Calculated properties

optB86b-vdW predicts that monoclinic AlNbO<sub>4</sub> (+3% biaxial strain in the (100) plane) (remark: doubtful) has a hole effective mass m<sub>h</sub>* harmonically averaged over directions of 3.443 m_e.